Fe7Ti5O18 in P1 / r2SCAN+U / formation energy per atom -2.43 eV atom⁻¹
ScRuP in P-62m / DFT (r2SCAN) / ρ$_{calc}$ 6.58 g cm⁻³ / formation energy with respect to competing phases -163 meV/atom / cohesive energy E$_c$ 5.86 eV atom⁻¹ / Fermi-level density of states 0.30 per eV per atom